Relaxed structures from a DFT study of the aqueous cleavage of the B-O bond of B(OH)F-OSi(OH)3 (a cluster model of borosilicate glass) by HF with H3PO4; 3 further explicit waters, its parts already together

They can include metastable forms and fragments. Learned potentials proposed many of the starting structures.

The reactants' complex (1 B, 2 F, 14 H, 12 O, 1 P and 1 Si atoms, singlet), relaxed in B3LYP-D4 in a continuum of water:
31
pbc="F F F"
O -0.022 -1.013 -2.17
Si 0.633 0.366 -2.782
O -0.383 1.618 -2.625
O 1.075 0.201 -4.342
O 2.052 0.594 -2.018
B 2.737 1.027 -0.931
O 2.295 1.151 0.334
F 4.032 1.376 -1.144
F -0.136 1.638 3.196
O 0.305 -1.995 2.578
P -0.157 -1.35 1.255
O 0.762 -1.971 0.147
O -1.619 -1.862 1.037
O -0.076 0.162 1.231
O 1.011 -0.527 4.507
O -2.551 -0.965 -1.233
O -1.868 1.517 -0.4
H -1 -1.047 -1.999
H -0.943 1.68 -1.805
H 0.389 0.051 -5.01
H 1.389 0.822 0.542
H -0.14 1.047 2.399
H 0.619 -1.383 3.362
H 0.542 -1.655 -0.784
H -2.052 -1.581 0.166
H 0.713 0.37 4.252
H 1.977 -0.465 4.591
H -3.399 -1.228 -1.623
H -2.607 -0.003 -1.018
H -2.306 2.284 0
H -1.271 1.139 0.285

The products' complex (1 B, 2 F, 14 H, 12 O, 1 P and 1 Si atoms, singlet), relaxed in B3LYP-D4 in a continuum of water:
31
pbc="F F F"
O -2.082 -1.464 1.494
Si -1.096 -0.984 2.746
O -1.315 -1.88 4.091
O -1.408 0.571 3.117
O 0.416 -1.313 2.265
B -1.835 -0.273 -1.923
O -0.867 0.224 -2.855
F -2.889 -0.973 -2.516
F -2.352 0.812 -1.168
O 3.305 0.927 -0.48
P 1.754 0.845 -0.513
O 1.372 1.928 0.548
O 1.296 1.329 -1.932
O 1.191 -0.516 -0.207
O -1.153 -1.239 -0.957
O 4.653 -0.645 -2.004
O -1.194 2.174 0.927
H -3.031 -1.269 1.552
H -2.038 -1.656 4.696
H -1.389 1.222 2.372
H -0.624 -0.429 -3.529
H -0.196 -0.969 -0.728
H 3.814 0.288 -1.095
H 0.378 2.055 0.7
H 0.448 0.901 -2.301
H 0.74 -1 1.384
H -1.612 -1.369 -0.071
H 4.482 -1.579 -1.8
H 4.399 -0.544 -2.936
H -1.643 1.741 0.17
H -1.528 3.084 0.955

An intermediate (1 B, 2 F, 14 H, 12 O, 1 P and 1 Si atoms, singlet), relaxed in B3LYP-D4 in a continuum of water:
31
pbc="F F F"
O 4.221 -1.564 0.633
Si 2.667 -1.389 0.152
O 2.329 -2.682 -0.792
O 2.505 -0.08 -0.818
O 1.718 -1.256 1.454
B 0.348 -1.158 1.785
O -0.057 0.312 1.867
F 0.05 -1.717 3.029
F -0.497 -1.768 0.793
O 0.251 1.38 -0.471
P -0.82 1.12 -1.496
O -0.307 1.134 -2.963
O -1.509 -0.278 -1.225
O -1.956 2.176 -1.541
O -3.378 2.502 0.541
O -2.567 0.678 2.467
O 1.781 -0.245 -3.457
H 4.583 -0.941 1.281
H 2.466 -3.571 -0.433
H 1.727 0.516 -0.665
H -1.024 0.448 2.14
H -4.315 2.34 0.348
H 0.074 0.81 0.991
H 0.521 0.555 -3.177
H -1.105 -0.828 -0.512
H -3.136 1.848 1.24
H -2.532 2.289 -0.689
H -3.06 -0.157 2.396
H -2.72 0.987 3.376
H 2.178 -0.301 -2.555
H 1.563 -1.159 -3.7

An intermediate (1 B, 2 F, 14 H, 12 O, 1 P and 1 Si atoms, singlet), relaxed in B3LYP-D4 in a continuum of water:
31
pbc="F F F"
O -0.536 1.747 3.158
Si -0.698 1.096 1.665
O -1.054 -0.514 1.818
O -1.893 1.888 0.89
O 0.734 1.158 0.949
B 1.66 2.016 0.291
O 2.901 1.274 0.102
F 1.889 3.231 0.984
F 1.133 2.415 -1.022
O 1.923 -3.509 -0.484
P 1.482 -2.022 -0.189
O 1.056 -1.994 1.319
O 2.771 -1.183 -0.375
O 0.36 -1.683 -1.12
O -2.262 -1.677 -0.289
O -0.149 0.526 -2.263
O -2.58 0.699 -1.488
H -1.311 1.773 3.739
H -1.657 -0.932 1.148
H -2.203 1.554 0.016
H 3.548 1.736 -0.451
H 0.122 -0.359 -1.811
H 2.665 -3.852 0.045
H 0.247 -1.434 1.552
H 2.787 -0.153 -0.174
H -2.759 -2.508 -0.268
H -1.369 -1.886 -0.651
H -1.142 0.658 -2.039
H 0.358 1.259 -1.812
H -2.709 -0.223 -1.15
H -3.314 0.9 -2.09

An intermediate (1 B, 2 F, 14 H, 12 O, 1 P and 1 Si atoms, singlet), relaxed in B3LYP-D4 in a continuum of water:
31
pbc="F F F"
O -1.722 0.36 1.99
Si -0.321 1.114 1.687
O 0.05 1.972 3.011
O -0.346 2.03 0.35
O 0.873 -0.05 1.405
B 1.281 -1.258 2.32
O 0.799 -2.476 1.747
F 0.673 -1.018 3.553
F 2.676 -1.203 2.415
O 0.76 0.583 -3.003
P 0.649 -0.682 -2.119
O 1.052 -1.81 -3.151
O -0.868 -0.873 -1.771
O 1.518 -0.671 -0.901
O -1.512 -1.926 0.476
O -2.204 1.609 -1.44
O 1.399 2.645 -1.675
H -1.864 -0.486 1.501
H 0.741 2.651 2.975
H -1.103 1.908 -0.306
H 1.411 -2.843 1.093
H 1.135 -0.261 0.4
H 1.015 1.457 -2.498
H 0.933 -2.724 -2.838
H -1.106 -1.341 -0.886
H -2.146 -2.657 0.428
H -0.7 -2.274 0.937
H -1.929 0.705 -1.694
H -3.096 1.512 -1.073
H 1.098 3.476 -2.074
H 0.855 2.53 -0.86
